* Hf on Si's site near the interface of orthorhombic Hf0.5Zr0.5O2(100) on amorphous SiO2, 2.1 Å into the amorphous SiO2 from interface 2, at a site bonded to 4 O: TASK (remark: one site in one model; includes a wider rearrangement of the stack; involves a charge at which the stack's own anions bond to each other; not converged with the cell's size; its depth differs with its charge; the same calculation in HSE06 missed its lab check) transition level above valence band of orthorhombic Hf0.5Zr0.5O2 (+4/+2) 1.02 eV, transition level above valence band of orthorhombic Hf0.5Zr0.5O2 (+2/0) 1.15 eV
* H interstitial defect in the vicinity of the orthorhombic Hf0.5Zr0.5O2(100)/a-Al2O3 interface, on the a-Al2O3 side, 0.1 Å from interface 1, bonds: 1 O at charge +1, 2 Al at charge -1: DFT (r2SCAN) (remark: one site in one model; a metastable level in HSE06; the H stays a proton, with its electrons on the stack's own atoms; the same calculation in HSE06 missed its lab check) transition level above valence band of orthorhombic Hf0.5Zr0.5O2 (+1/0) 4.32 eV